Calculated properties

HSE06 ΔSCF on r2SCAN+rVV10 geometries predicts that a Si atom (in a molecule with no bond to the surface; bonded to 2 N and 2 C) of intact adsorbed SiMe2(NMe2)2 on α-cristobalite SiO2(101) with 4.9 single silanols per nm² (coverage 0.61 per nm²) (remark: not checked against measurements) has a Si 2p3/2 core-level shift (CLS) referenced to Si with 2 N and 2 C bonded neighbours in an isolated SiMe2(NMe2)2 molecule of 0.53 eV.